Simulation summary

rev-vdW-DF2//r2SCAN+rVV10 gives the reaction O-SiMe3* + Si2Cl6 → O-Si(SiCl3)Cl2* + SiMe3Cl (inhibitor's displacement; following O-H* + SiMe3(NMe2) → O-SiMe3* + HNMe2; the grafted Si is bonded to one O of the surface; SiCl3 = trichlorosilyl) on α-cristobalite SiO2(101) terminated by 4.9 non-geminal single silanol groups per nm² (1.63 nm² slab cell) (remark: not checked against measurements) an activation energy with respect to the adsorbed reactant of 2.83 eV, a ΔE‡ measured from the infinitely separated reactants of 2.28 eV, a reverse barrier from the adsorbed products of 2.99 eV and an overall energy barrier including desorption (largest rise from any state to a later one) of 2.83 eV.
RPBE//r2SCAN+rVV10 gives the reaction H2(g) + Cl* → H* + HCl(g) (exchange with a surface group; the two bonds swap partners) at a surface Si atom on Cl-covered Si(001)-2×1, strained by +1.5% in its plane (2.44 nm² cell) (remark: not checked against measurements) an activation energy with respect to the adsorbed reactant of 2.27 eV, a ΔE‡ measured from the infinitely separated reactants of 2.28 eV and a reverse barrier from the adsorbed products of 1.72 eV.
HSE06-D3(BJ)//r2SCAN+rVV10 predicts that the reaction PH3(g) → PH2* + H* (dissociative adsorption) at neighbouring atoms of two dimers in one row (bare Ge and bare Ge) on bare Si(001)-2×1 surface (2.36 nm² slab cell) (remark: r2SCAN+rVV10 missed its lab check on barriers; a higher saddle may lie on the way; the adsorbed state is at another site; the path was followed in a higher electronic state) has an activation energy with respect to the adsorbed reactant of 1.19 eV.